Computed values

Co1 Sc3 Zn2 [P4/mmm, #123], (110) surface, slab thickness = 9.0 Å by BEEF-vdW => density of states within about 0.2 eV of the Fermi level 0.828 states/eV per atom, spin polarisation near the Fermi level -1.67 %, largest spin moment on one atom 0.277 μB
Pd5Au2Zn2 [C2/m], (001) surface, 11.3 Å film by PBEsol => density of states within about 0.2 eV of the Fermi level 0.620 states/eV per atom